Crystal; Space group; Case; Theory; Remark; Result
α-cristobalite SiO2(101) with 4.9 single silanols per nm²; -; "reaction La-O-H* + AlMe3 → La-O-AlMe2* + CH4 (next cycle's ligand exchange; following O-H* + LaCp3 → O-La(C5H5)2* + CpH and then O-La(C5H5)2* + H2O → O-La(C5H5)(OH)* + CpH and then O-La(C5H5)(OH)* + H2O → O-La(OH)2* + CpH; the grafted La is bonded to two O and two OH of the surface), 1.63 nm² cell"; r2SCAN+rVV10; the starting surface has a lower form; "highest occupied level of the slab (before the step, relative to vacuum) -7.07 eV; lowest unoccupied level of the slab (before the step, relative to vacuum) -1.37 eV; change in the cell's outward dipole (at the transition state, from the surface before the step) 0.01 e Å"
metal–ferroelectric–metal stack (P4mm PbZr0.5Ti0.5O3 (001) film, VN (001) electrodes, short-circuited); -; 17 cation planes thick, ending in PbO, ordered alloy, rock-salt VN strained to fit the film, abrupt single-domain model; PBEsol on r2SCAN+rVV10 geometries; "the same calculation in r2SCAN+rVV10 missed its lab check; carriers spilled into the film in r2SCAN+rVV10, so barriers and fields reflect a pinned band edge, not the interface; includes any change in the interface's bonding"; change in the electron barrier on polarization switching (pointing away from the electrode minus toward it) -0.56 eV
α-Al2O3; -; (La_Al–Ca_Al) defect complex, charge 0, spin 1/2, about C1 symmetry, nucleus: O with 2 Al at 1.87 to 1.92 Å, 1 O at 2.14 Å, 1 La at 2.18 Å and 1 Ca at 2.24 Å, 2.14 Å from the atom with the most spin; DFT-HSE06; -; "isotropic ¹⁷O hyperfine coupling a -72.8 MHz; axial ¹⁷O hyperfine coupling b (A∥ = a + 2b) -69.6 MHz; quadrupole coupling eQVzz/h of ¹⁷O -6.91 MHz; field-gradient asymmetry η 0.77; net spin on the atom (in its Voronoi cell) 0.412 electrons; net s spin on the atom (in its PAW sphere) 0.012 electrons"
reaction Ru(PhEt)(chd)* → Ru(chd)* + PhEt* on Ru(0001) precovered with 7.5 O per nm²; -; 1.59 nm² cell, PhEt: ethylbenzene, chd: 1,3-cyclohexadiene; r2SCAN+rVV10//rev-vdW-DF2; the same calculation in rev-vdW-DF2 missed its lab check on clean surfaces' barriers; activation barrier from the adsorbed reactant 1.80 eV
oxygen interstitial near the heterointerface of an amorphous HfO2 film on amorphous In3GaZn2O8; -; 5.1 Å into the amorphous HfO2 from interface 1, bonded to 2 Hf + 1 O at charge 0, bonded to 3 Hf at charge -2; HISS; "one site in one model; shallow levels aren't counted"; "stable charge with the Fermi level at the VBM of amorphous In3GaZn2O8 0.00 e; stable charge with the Fermi level at the CBM of amorphous In3GaZn2O8 -2 e"
reaction cyclo[CCCCHCHCH]* → CCHCHCHCC* on Si/Ti-terminated C54-TiSi2(131) (axes a < b < c); -; -; harmonic transition-state theory on RPBE//rev-vdW-DF2; -; "log10 of the forward rate constant in s⁻¹ (200 °C) -1.7; log10 of the forward rate constant in s⁻¹ (300 °C) 0.8; log10 of the forward rate constant in s⁻¹ (400 °C) 2.6; log10 of the backward rate constant in s⁻¹ (300 °C) 2.0"
amorphous In-Ga-Zn oxide (In:Ga:Zn = 1:2:1); -; Ga atom (bonded to 4 O at 1.81 to 1.88 Å), defect-free, quenched sample 7; HSE06 on r2SCAN geometries; "such values missed their lab check; a learned potential made the glass"; quadrupole coupling C_Q of ⁷¹Ga 8.9 MHz
zinc-blende ZnSe; F-43m; Cl on Se's site next to a vacancy of Zn, charge -1, atom: Se with 3 Zn at 2.38 to 2.40 Å, 2.3 Å from the defect; HSE06 ΔSCF on r2SCAN geometries; such values missed their lab check, which had only other elements; core-level Se 3d binding-energy shift (relative to the perfect crystal) -1.08 eV
amorphous indium zinc oxide with an atomic In:Zn ratio of 2:1; -; "O atom (neighbours In at 2.16 Å (which has 3 O), In at 2.20 Å (5 O), In at 2.21 Å (6 O), In at 2.44 Å (5 O); 2.79 Å from the defect) at an O vacancy with one H 3.3 Å away (charge 0; as H on metal; the missing O was bonded to 1 In and 2 Zn; the metals nearest to the vacant site are In at 2.0 Å, In at 2.0 Å, In at 2.6 Å, In at 2.7 Å and In at 3.8 Å)"; HSE06 on r2SCAN geometries; "not checked against measurements; a learned potential made the glass; it may ionize in a larger cell; this form is never the stable one in HSE06"; "isotropic ¹⁷O hyperfine coupling -43.4 MHz; principal ¹⁷O hyperfine value (smallest in size) -33.0 MHz; principal ¹⁷O hyperfine value (middle in size) -33.5 MHz; principal ¹⁷O hyperfine value (largest in size) -63.8 MHz"
TaN; P-6m2; point defect La_Ta; RPBE on r2SCAN geometries; "not checked against measurements; a structure wasn't relaxed in its final electronic state; may not be converged with the cell's size"; solution energy (against bulk La and bulk Ta) 4.44 eV
rearranged form of fluorinated β-Ga2O3(010), with terminal F and bridging F; -; recoil ejection of O from the surface, kick along the outward normal to the O atom, which has 4 O-Ga bonds to the surface and lies 3.01 Å below the highest atom, 1.37 nm² cell at 0 K; r2SCAN molecular dynamics; "not checked against measurements; it probably has to squeeze past another atom"; "threshold recoil energy 11.3 eV; ratio of the threshold recoil energy to the frozen-atom removal energy 1.36"
solid Ga2(C12H26N2O2)2(Me)2 (C12H26N2O2 has SMILES CN(C)CCN(CC(C)(C)[O-])CC(C)(C)[O-]); -; molecular crystal, space group P21/c, 2 formula units per primitive cell, hypothetical packing copied from the Al analogue; rev-vdW-DF2; -; "density 1.341 g/cm³; lattice constant along the unique axis 15.145 Å"
hydroxylated hexagonal La2O3(0001) (10.0 OH/nm²); -; "surface O atom (bonded to H and 2 La, and to Ta of the adsorbate; 0.1 Å above the adsorbate-free surface's top heavy atom) beside the adsorbed product of the step O-Ta(NtBu)(NEt2)2* + H2O → O-Ta(NtBu)(NEt2)(OH)* + HNEt2 (earlier: Ta(NtBu)(NEt2)3 binds at O-H and loses NEt2 as HNEt2), coverage 0.83 per nm²"; HSE06 ΔSCF on r2SCAN+rVV10 geometries; "its lab check passed, but had no case like this; one of several forms of this termination; the surface is metastable, as it has a lower form; the product may have lower forms; a little less sure, as it converged slowly"; core-level O 1s binding energy (from the vacuum level of the adsorbate-free surface, calibrated to one measured line) 534.74 eV
amorphous In-Ga-Zn oxide (In:Ga:Zn = 1:1:4); -; "Zn atom (bonded to 4 O; 2.46 Å from the defect) at an O vacancy holding one H (charge -1; as H on metal; the missing O was bonded to 1 Ga and 2 Zn; nearest metals Zn at 1.4 Å, Ga at 1.8 Å, Zn at 2.0 Å, Zn at 3.4 Å and In at 3.6 Å)"; DFT-r2SCAN; "such values missed their lab check; a learned potential made the glass; it may ionize in a larger cell; metals trap two of the electrons, and in HSE06 such forms are almost never as stable as charge +1"; "quadrupole coupling C_Q of ⁶⁷Zn -14.4 MHz; field-gradient asymmetry η 0.21"
h-BN; -; (O_N–O_N) defect complex, at the measured lattice, charge -1, spin 1/2, about C1 symmetry, nucleus: O with 2 B at 1.37 Å, part of the defect, 2.56 Å from the atom with the most spin; PBEsol on HSE06 geometries; the sign means little, as η is near 1; quadrupole coupling eQVzz/h of ¹⁷O -5.04 MHz
(110)-oriented MgF2 surface; -; reaction Mg* + F* + iPrOH(g) → Mg(OiPr)* + HF(g) at a top Mg atom (originally bonded to 5 F), 1.58 nm² cell; rev-vdW-DF2//r2SCAN+rVV10; not checked against measurements; reaction energy of the ligand's uptake 0.41 eV
amorphous gallium zinc oxide with an atomic Ga:Zn ratio of 5:1; -; "O atom (bonded to 3 Ga; 2.25 Å from the defect) at interstitial H (charge -1; as a hydroxyl; nearest metals Ga at 2.4 Å, Ga at 2.5 Å, Ga at 2.8 Å, Ga at 3.0 Å and Ga at 3.2 Å)"; HSE06 on r2SCAN geometries; "such values missed their lab check; a learned potential made the glass; metals trap two of the electrons; includes a lasting rearrangement of the glass"; quadrupole coupling C_Q of ¹⁷O 4.72 MHz
bare ZrN(100); -; ordered monolayer of the carboxylic acid C5H10O2 (R-COOH → RCOO* + ½ H2, R = butyl), 3.18 molecules per nm², 1 per cell; rev-vdW-DF2; -; "number of gauche bonds in the tails 0 per cell; mean number of bonds to the surface 2 per molecule; mean bond length from the molecule's O to the surface's Zr 2.21 Å"
HfN; Fm-3m; vacancy-assisted Bi migration, on N's site, paired with a vacancy of N, rich limits set by the pure elements or spontaneous vacancies, ignoring other compounds; DFT-r2SCAN; "this method missed its lab check; diffusion in real samples may be far faster"; "activation energy of diffusion with equilibrium vacancies (Hf-rich) 2.68 eV; activation energy of diffusion with equilibrium vacancies (N-rich) 3.57 eV"
amorphous ZrO2 on an amorphous Al2O3 substrate; -; "O atom (bonded to 3 Zr at 2.12 to 2.26 Å; 4.5 Å from the defect's centre; 3.6 Å into the amorphous ZrO2 from the other interface) at an O vacancy (charge +2; 4.1 Å into the amorphous ZrO2 from the interface) in a stack"; r2SCAN ΔSCF on HSE06 geometries; "atoms' shifts narrowly missed their lab check; one small model of the interface; includes a wider rearrangement of the stack"; core-level O 1s binding-energy shift (relative to the mean line inside the amorphous ZrO2 without the defect) 0.07 eV
Pd on one top-plane Si site of the Si-terminated hexagonal MoSi2(10-11) surface; -; -; BEEF-vdW on rescaled rev-vdW-DF2 geometries; the same calculation in rev-vdW-DF2 missed its lab check on pure metals; "substitution energy (Pd taken from solid Pd, Si returned to solid Si) 0.31 eV; segregation energy (from the like site 4.5 Å deep, negative if this site is favored) -1.22 eV"
aqueous conversion of [Ce(C2H7O7P2)(H2O)7]³⁺ (tricapped trigonal prismatic, singlet, ligand bound by 2 phosphoryl O, protonated at alcohol O and phosphoryl O ×3) to [Ce(C2H7O7P2)(H2O)8]³⁺ (capped square antiprismatic, singlet, ligand bound by 1 phosphoryl O, protonated at alcohol O and phosphoryl O ×3); -; "balanced by liquid water; ligand, in any protonation state: 1-hydroxyethane-1,1-diphosphonate"; ωB97M-V/SMD//B3LYP-D4 with no outer waters; not checked against measurements; standard Gibbs energy change at 25 °C 26.2 kJ/mol
gaseous Fe(chd)(CO)3⁺; -; doublet, cation of: tricarbonyl(1,3-cyclohexadiene)iron; B2GP-PLYP-D3(BJ)//ωB97X-D3(BJ); -; electronic energy of the quartet relative to the doublet 1.25 eV
interstitial C near the interface of SiO2 on 4H-SiC(11-20); -; 2.5 Å into the amorphous SiO2 from interface 2, bonded to 2 O + 1 Si at charge +2, bonded to 2 O + 1 Si at charge -2; HISS; "one site in one model; includes a wider rearrangement of the stack; its rebonding leaves an atom further out short of a bond; the defect moves or rebonds away from this site; the same calculation in HSE06 missed its lab check"; effective correlation energy U (charge 0) 1.72 eV
As substituting for Si at the Σ3 (111)[1-10] symmetric tilt grain boundary in diamond-cubic Si; -; charge +1, one solute atom per 1.16 nm²; DFT-r2SCAN; "not checked against measurements; no finite-size charge correction"; segregation energy from a substitutional site in bulk Si (negative if bound) (most stable site) -0.02 eV
reaction Ni(iPr-dad)2* → Ni(CH3CH(CH3)NCHCHNC(CH3)CH3)(iPr-dad)* + H* on Al/Ni-terminated NiAl(110) precovered with 7.3 CH3 per nm²; -; 1.64 nm² cell, iPr-dad: 1,4-diisopropyl-1,4-diazabutadiene; harmonic transition-state theory on optB88-vdW//rev-vdW-DF2; "the same calculation in rev-vdW-DF2 missed its lab check on clean surfaces' barriers; the barrier may be too high, as the path starts above the reactants' lowest state; may be too fast, as any rise to the separated fragments isn't counted"; "log10 of the forward rate constant in s⁻¹ (200 °C) 0.1; log10 of the forward rate constant in s⁻¹ (300 °C) 2.2; log10 of the forward rate constant in s⁻¹ (400 °C) 3.7; log10 of the reaction probability per collision from the gas (300 °C, if the layer doesn't block it) -7.6"
HfO2; Pca21; Si on Hf's site next to Si on Hf's site, charge +1, spin 1/2, about C1 symmetry, nucleus: Hf with 7 O at 2.09 to 2.26 Å, 3.71 Å from the atom with the most spin; DD-PBE0 on HSE06 geometries; "a lower, rearranged state exists; the electron may be partly the host's own"; net spin on the atom (in its Voronoi cell) 0.000 electrons
IrF(ads) → Ir(ads) + F(ads) on N-covered Ir(111) (3.9 N atoms/nm²); -; 1.03 nm² cell; harmonic transition-state theory on RPBE//rev-vdW-DF2; -; "log10 of the forward rate constant in s⁻¹ (200 °C) -4.9; log10 of the forward rate constant in s⁻¹ (300 °C) -1.9; log10 of the forward rate constant in s⁻¹ (400 °C) 0.3; log10 of the backward rate constant in s⁻¹ (300 °C, per site at unit coverages) 9.2"
reaction Ru(Me-amd)2(CO)2(g) + 6 AlH3(N(CH3)3)(g) → RuAl6(s) + 6 N(CH3)3(g) + 4 HCN(g) + 2 CO(g) + 8 H2(g) + 4 CH4(g); -; Me-amd: N,N'-dimethylacetamidinate; optB88-vdW//rev-vdW-DF2; this method missed its lab check, putting depositions too far uphill; "electronic reaction energy 3.99 eV; reaction free energy with each gas at 1 bar (200 °C) -7.65 eV; reaction free energy with each gas at 1 bar (300 °C) -9.87 eV; reaction free energy with each gas at 1 bar (400 °C) -12.09 eV"
clean Mo(110) surface; -; Ta atom (bonded to 5 F, and to Mo of the surface) of intact adsorbed TaF5, coverage 0.89 per nm²; r2SCAN ΔSCF on r2SCAN+rVV10 geometries; "not checked against measurements; partly dissociated, with a bond stretched by over 18%; less sure for a transition metal in a compound"; "core-level Ta 4f7/2 binding-energy shift (relative to Ta bonded to 5 F in gaseous TaF5, after adding the adsorbate-free surface's work function) -6.50 eV; initial-state part of the Ta 4f7/2 shift (relative to Ta bonded to 5 F in gaseous TaF5, after adding the adsorbate-free surface's work function) -1.97 eV; final-state (screening) part of the Ta 4f7/2 shift (relative to Ta bonded to 5 F in gaseous TaF5, after adding the adsorbate-free surface's work function) -4.53 eV"
3C-SiC; F-43m; Au on Si's site, net spin 1 μB at charge +2 and 2 μB at charge +1; DD-r2SCAN; such values missed their lab check; emission width at 0 K (electron capture at charge +2) 0.31 eV
TiO2-terminated tetragonal SrTiO3(001), initially bare, with 2.5 O per nm² each replaced by 2 Br; -; removal of one surface atom as SrBr2(g), 1.21 nm² cell; r2SCAN+rVV10; "not checked against measurements; a rebuilt layer, which a real surface needn't reach; an upper bound"; removal energy (at the easiest site found, with any ligands taken from the surface) 4.40 eV